clean Ru(0001), reaction Ta(NtBu)(NMe2)3 → Ta(NtBu)(NMe2)2* + NMe2* (Ta(NtBu)(NMe2)3 = (tert-butylimido)tris(dimethylamido)tantalum), slab cell with a surface area of 1.01 nm²
functional: r2SCAN+rVV10
remark: crowded by its periodic images
dTS(Ta–N) of the bond cleaved in the reaction: 3.17 Å
lower bound for the imaginary normal-mode frequency of the first-order saddle point: 54 1/cm

clean Mo(110), reaction Ta(NtBu)(NMe2)3 → Ta(NtBu)(NMe2)2* + NMe2* (Ta(NtBu)(NMe2)3 = (tert-butylimido)tris(dimethylamido)tantalum), slab cell with a surface area of 1.12 nm²
functional: r2SCAN+rVV10
dTS(Ta–N) of the bond cleaved in the reaction: 3.08 Å
lower bound for the imaginary normal-mode frequency of the first-order saddle point: 40 1/cm